Crystal	Symmetry	Theory	min. optical phonon freq. at Γ (imag. as negative) [cm^-1]
ordered Cs<sub>0.5</sub>K<sub>0.5</sub>TlPb	P4mm, #99	DFT-HSE06	29.67
tetragonal CsAgCl<sub>2</sub>	-	DFT-PBEsol	30.59